First-principles data

Ca<sub>3</sub>SiS in Pm-3m, #221 by WC (remark: doubtful: it includes the strain energy of another functional's geometry) -> formation energy -0.86 eV/atom
ordered Mg<sub>0.75</sub>Zn<sub>0.25</sub>S in P3m1, #156 by TPSS (remark: doubtful: it includes the strain energy of another functional's geometry) -> formation energy -1.31 eV/atom